First-principles data

| Crystal | Symmetry | Method | Result |
|---|---|---|---|
| TiFe4Al8 | I4/mmm | r²SCAN | mass density 4.49 g/cm3; formation energy with respect to competing phases -11 meV/atom; cohesive energy of the solid 4.32 eV/atom; D(EF) 0.40 per eV per atom |
| (SF2)(N3S3F3) | P1 | r2SCAN+rVV10 | mass density 2.24 g/cm3; formation energy with respect to competing phases 403 meV/atom; cohesive energy of the solid 3.16 eV/atom |
| DyMg8 | P-3m1 | PBE | mass density 2.74 g/cm3; formation energy with respect to competing phases 22 meV/atom; D(EF) 0.60 per eV per atom |
| RbAcCdTe3 | Cmcm | r²SCAN | mass density 5.48 g/cm3; formation energy with respect to competing phases 8 meV/atom; cohesive energy of the solid 3.40 eV/atom |